Computed values

In-Ga-Zn oxide (amorphous, 5:1:6 metal atomic ratio), O atom (bonded to 4 Zn at 1.95 to 2.08 Å), defect-free quenched configuration #4; HSE06 on r2SCAN geometries (remark: such values missed their lab check; a learned potential made the glass); NQCC C_Q for ¹⁷O -2.93 MHz